Simulation summary

[r²SCAN on HSE06 geometries] alpha-Al2O3, N dopant on an O site next to a Zn dopant on an Al site, charge +1, spin 1/2, about C1 symmetry, nucleus: Al with 5 O at 1.86 to 1.96 Å and 1 N at 2.03 Å, 2.03 Å from the atom with the most spin (remark: this charge is never the stable one): ²⁷Al nuclear quadrupole coupling constant (NQCC) = 3.28 MHz, integrated spin magnetization in the atom's Voronoi volume = -0.005 electrons
[optB88-vdW//rev-vdW-DF2] the reaction SiHCl3* → SiHCl2* + Cl* on Si-terminated Mo3Si(110) precovered with 5.9 I per nm², 1.35 nm² cell (remark: the same calculation in rev-vdW-DF2 missed its lab check on clean surfaces' barriers; the layer rearranges into a higher form than its reference, and a lower one may exist; only an estimate, as no saddle converged; it binds differently on the clean surface; the clean surface's value is doubtful): ΔΔE_TS (covered − clean, each vs. gas phase) = 2.20 eV
[PBEsol on r²SCAN geometries] ZrB2 (P6/mmm, hexagonal), migration of the Ag interstitial (remark: not checked against measurements; may not be converged with the cell's size; a lower path may be missing): solution energy at the highest saddle point, relative to bulk Ag = 13.36 eV
[HSE06+rVV10 on r²SCAN+rVV10 geometries] single Mg atom on freestanding 1H-phase MoTe2 monolayer with two Te vacancies on opposite faces at nearest sites (remark: not checked against measurements; may not be converged; assumes that the spin changes freely; leaving the opening costs more): barrier to cross the sheet from its landing position = 0.56 eV
[r²SCAN+rVV10] a-SiO2 (4.1 Si-CH3/nm²), N atom (in NH; bonded to H, and to C and Si of the surface) of reacted atomic N (turned into CH3N (with CH3 from the slab, on Si)), adsorbed at an areal density of 0.69/nm² (remark: one small patch, and a learned potential made the glass; other products may be lower): N–H bond length = 1.01 Å, N–C(surf) bond length = 1.39 Å, N–Si(surf) bond length = 1.71 Å, z coordinate relative to the highest non-hydrogen atom of the slab without adsorbate = -0.5 Å
[PBEsol] F diffusion along the coincident-site Rh(111)/TaN(0001) heterointerface (N-terminated, WC-type TaN), commensurate 16:13 interface supercell, rotated 13.9°, TaN strained 1.5%/1.5% (remark: the same calculation in r2SCAN missed its lab check; an idealized interface): Q = E_f + E_m along [-101] (E_f = 0 if no defect must form) = 2.52 eV, Q = E_f + E_m along [1-21] (E_f = 0 if no defect must form) = 2.52 eV
[r²SCAN+rVV10] β-Si3N4(10-10) covered with NH2 (4.5 nm⁻²) and NH (4.5 nm⁻²), band of the wag of NH2 bonded to Si (the higher in wavenumber of 2 such; one mode per cell) at the reacting site after the step N-H* + HfCl4 → N-HfCl3* + HCl, computational cell 1.3 nm² in area (remark: the product may have lower forms): contribution of the assigned motion to the band = 64 %
[binary-encounter-Bethe (BEB) theory on G0W0 levels//ωB97X-D3(BJ)] gaseous SiMe3(NiPr2), name: (diisopropylamino)trimethylsilane (remark: this method missed its lab check): peak electron-impact total ionization cross section (TICS) = 33.6 Å²